DFT results

tetragonal perovskite strontium hafnate (uniaxial strain ∥ [110]: +0.75%) was studied in SCAN+rVV10, where its energy relative to the unstrained cell equals 0.616 meV/atom and its uniaxial stress, positive in tension equals 2.153 GPa.
SrCoPdO6 in P-31m was studied in PBEsol (remark: doubtful: a missing or small moment may come from starting with too little spin, or none), where its density of states within about 0.4 eV of the Fermi level equals 0.689 states/eV per atom, its spin polarisation near the Fermi level equals -18.87 % and its energy relative to the P312 order equals 11.78 meV/atom.